{"compound": "gas-phase oxidative-addition pathway from PtCl₂(CO)₂ + NH₃ to PtH(NH₂)Cl₂(CO)₂", "method": "ωB97X-D3(BJ)", "q_Hirshfeld(Pt) in the product [e]": 0.46}